First-principles data

corundum (alumina), Ir at the Al position (Ir(Al)), charge +1, spin 1/2, about C3 symmetry, nucleus: Al with 6 O at 1.81 to 2.07 Å, 2.72 Å from the atom with the most spin | DD-PBE0 on HSE06 geometries | quadrupole coupling constant C_Q(²⁷Al): 7.45 MHz | Voronoi atomic spin population ρ: 0.000 electrons
a-InGaZnO (In:Ga:Zn = 2:1:3), O atom (bonded to 3 In and 1 Zn; 2.86 Å from the defect) at an O vacancy holding two H (charge 0; as two H on metals; the missing O was bonded to 2 In and 2 Zn; nearest metals In at 2.2 Å, In at 2.2 Å, Zn at 2.4 Å, Zn at 3.1 Å and Zn at 3.1 Å) | r²SCAN (remark: such values missed their lab check; a learned potential made the glass) | nuclear quadrupole coupling constant C_Q of ¹⁷O: 1.80 MHz | η (EFG): 0.79
ordered AlSb0.125As0.875 (F-43m), S at the As position (S(As)), ordered alloy, 24g site, 4 Al neighbours at a mean 2.47 Å | DD-RSH-CAM (remark: this method missed its lab check) | highest thermodynamically stable charge state: 1 e | lowest stable net charge: 0.00 e
the aqueous cleavage of the Ge-O bond of Ge(GeH3)2(OH)-OGeH3 (a cluster model of germanium's native oxide) by F⁻, 3 further explicit waters, etchant at 1 mol/L, associative path | ωB97M-V/C-PCM//B3LYP-D4 (remark: this method missed its lab check) | Gibbs free energy of activation ΔG‡ at 25 °C for the greatest climb from the reactants or any previously reached minimum: 59.0 kJ mol⁻¹ | log10 of the per-bond transition state theory rate in s⁻¹ at 25 °C in 1 M etchant: 2.5